First-principles data

| Formula | Space group | System | Theory | Remark | Isotropic ²⁹Si hyperfine coupling a [MHz] | Axial ²⁹Si hyperfine coupling b (A∥ = a + 2b) [MHz] |
|---|---|---|---|---|---|---|
| diamond cubic Si | Fd-3m | Co on Si's site, charge -2, spin 3/2, about Td symmetry, nucleus: Si with 1 Co at 2.31 Å and 3 Si at 2.34 to 2.35 Å, 2.31 Å from the atom with the most spin, mean of 4 alike | DD-PBE0 on HSE06 geometries | sensitive to the k-mesh; rough, as it's sensitive to the k-mesh; the isotropic part lacks core polarization | -11.0 | -2.84 |